Simulation summary

Crystal	Symmetry	System	Functional	Remark	Change in the relaxed work of separation per Nb atom (its segregation energy from the crystal to the new surface, negative if it embrittles) [eV]	Relative change in the relaxed work of separation (from the pure crystal's) [%]
Co (cobalt)	P6$_{3}$/mmc	cleavage along a (0001) plane doped with Nb at Co sites, Nb coverage 4.78 atoms nm⁻² or 1 per 4 primitive 1×1 cells, no net cell charge, cleavage through a 1.98 Å interlayer gap	r2SCAN on rescaled PBEsol geometries	the same calculation in PBEsol missed its lab check	-0.20	-3.5